Computed values

crystal  method  remark  result
germanium dioxide (10-10) (P3121) on magnesium cyanamide (11-20) (R-3m), coincidence cell 2  r²SCAN+rVV10  -  minimum atom–atom distance between film and substrate 1.85 Å
magnesium (0001) (P63/mmc) on indium (101) (I4/mmm)  r²SCAN+rVV10  -  work per unit area to separate the interface into two free surfaces 1.15 J/m2; minimum atom–atom distance between film and substrate 2.92 Å; contact potential difference Φ(Mg) − Φ(In) -0.0742 eV
zinc selenide (110) (F-43m)/Ba4Sb2O (001) (I4/mmm)  r²SCAN+rVV10 with HSE06 band edges  -  valence band offset ΔEv (positive if lower in Ba4Sb2O) -1.24 eV; conduction band offset ΔEc (positive if lower in Ba4Sb2O) 0.142 eV
chromium on an AlGaAs2 (001) substrate  r²SCAN with HSE06 band edges  this method failed a lab check: a barrier's change between two contacts on one III–V crystal; this method failed a lab check: a barrier's change between two nitrides or other such compounds on Si or Ge  electron Schottky barrier 0.929 eV; hole Schottky barrier 0.810 eV